HSE06 gives intermetallic ZrIrCoAl in F-43m (remark: without LO-TO splitting) a highest zone-center phonon frequency of 280 cm-1.
optPBE-vdW gives barium hexafluoroplatinate (BaPtF<sub>6</sub>) in R-3m an elastic constant C33 of 115.7 GPa, an elastic constant C44 of 19.41 GPa, a Poisson's ratio (Hill average) of 0.312, a longitudinal speed of sound in a polycrystal of 3.749 km/s, a transverse speed of sound in a polycrystal of 1.958 km/s and an elastic Debye temperature of 263.4 K.
HSE06 gives TaMoCN in R3m (remark: without LO-TO splitting) a highest zone-center phonon frequency of 743 cm-1.
r²SCAN predicts that calcium yttrium gold germanide (CaYAu<sub>2</sub>Ge<sub>2</sub>) in P-3m1 has a volume of 21.8 Å³/atom.
r²SCAN gives Ga<sub>3</sub>AlAsSb<sub>3</sub> in Pmm2 a volume of 27.3 Å³/atom.
r²SCAN gives In2BC2 in I4/mmm a volume of 13.5 Å³/atom.
PET-OMat-S (machine-learned potential) predicts that iron palladium (FePd) in I4<sub>1</sub>/amd ((001) biaxial strain, ε<sub>∥</sub> = +1%, ε<sub>⊥</sub> = 0) has a lowest optical phonon at the zone centre (negative if imaginary) of 146.8 cm⁻¹.
HISS gives intermetallic CuZn<sub>5</sub> in R32 an elastic constant C33 of 177.4 GPa, an elastic constant C44 of 63.87 GPa, a Poisson's ratio (Hill average) of 0.264, a longitudinal speed of sound in a polycrystal of 4.629 km/s, a transverse speed of sound in a polycrystal of 2.620 km/s and an elastic Debye temperature of 361.2 K.
HISS gives AlSiS3 in P-31m a volume of 19.0 Å³/atom.
PBEsol predicts that gallium tin antimonide (GaSnSb) in P-3m1 (+3% uniaxial deformation along [1-100], cell otherwise fixed) has a lowest optical phonon at the zone centre (negative if imaginary) of 29.90 cm⁻¹.
PBEsol predicts that TaNbMo4 in P-3m1 has a lowest optical phonon at the zone centre (negative if imaginary) of 161.2 cm⁻¹.
r²SCAN gives europium copper germanide (EuCuGe<sub>3</sub>) in I4mm a lowest optical phonon at the zone centre (negative if imaginary) of 80.71 cm⁻¹.
LAK predicts that magnesium aluminum niobium oxide (Mg<sub>4</sub>AlNbO<sub>8</sub>) in F-43m has a formation energy of -3.11 eV/atom.
PET-OMAD-S+D3(BJ) (machine-learned potential) gives cesium magnesium mercury arsenide (CsMg<sub>2</sub>Hg<sub>2</sub>As<sub>3</sub>) in Pmmm a formation energy of -0.39 eV/atom.
r²SCAN predicts that calcium platinum tin silicide (CaPtSn<sub>2</sub>Si) in I4mm has a density of states within about 0.2 eV of the Fermi level of 0.241 states/eV per atom, a shear modulus (Hill average) of 27.64 GPa, a Young's modulus (Hill average) of 74.50 GPa, an elastic constant C11 of 111.3 GPa, an elastic constant C12 of 56.94 GPa and an elastic constant C13 of 69.48 GPa.
PET-MAD-S 1.6 (machine-learned potential) predicts that intermetallic YScCu<sub>2</sub> in P4/mmm has a shear modulus (Hill average) of 35.68 GPa, a Young's modulus (Hill average) of 92.63 GPa, an elastic constant C11 of 122.3 GPa, an elastic constant C12 of 55.04 GPa, an elastic constant C13 of 51.15 GPa and an elastic constant C33 of 128.6 GPa.
N12 gives cadmium zinc selenide (Cd<sub>3</sub>ZnSe<sub>4</sub>) in Cm a volume of 26.9 Å³/atom.
r²SCAN+SOC predicts that Hg<sub>4</sub>S<sub>2</sub>SeTe in C2/m has a density of states within about 0.2 eV of the Fermi level of 0.411 states/eV per atom.
PBEsol gives D022 vanadium trialuminide in I4/mmm (uniaxial strain ε = -1.6% along [100]) a density of states within about 0.2 eV of the Fermi level of 0.249 states/eV per atom, a mean Fermi velocity of 2.030 10⁵ m/s, an energy relative to the unstrained cell of 2.212 meV/atom and a uniaxial stress, positive in tension of -3.057 GPa.
r²SCAN gives intermetallic Pd<sub>3</sub>Au in I4/mmm (at a pressure of 4 GPa) a lowest optical phonon at the zone centre (negative if imaginary) of 126.9 cm⁻¹.
PET-OMAD-S (machine-learned potential) gives Si<sub>3</sub>GeSn<sub>2</sub> in I-4m2 (biaxial ε<sub>∥</sub> = +3%, (001) plane) an energy relative to the unstrained cell of 11.96 meV/atom and a mean in-plane stress, positive in tension of 2.454 GPa.
HSE06 predicts that scandium indium sulfide (ScInS<sub>2</sub>) in P6<sub>3</sub>/mmc (biaxial ε<sub>∥</sub> = -1.5%, (0001) plane) has a lowest optical phonon at the zone centre (negative if imaginary) of 31.29 cm⁻¹.
PBEsol predicts that intermetallic V<sub>2</sub>Mn in I4/mmm (remark: without LO-TO splitting) has a highest zone-center phonon frequency of 359 cm-1.
PBEsol predicts that V5RhSi2 in P-4m2 has a density of states within about 0.2 eV of the Fermi level of 0.685 states/eV per atom, a shear modulus (Hill average) of 127.6 GPa, a Young's modulus (Hill average) of 321.7 GPa, an elastic constant C11 of 386.4 GPa, an elastic constant C12 of 149.8 GPa and an elastic constant C13 of 122.2 GPa.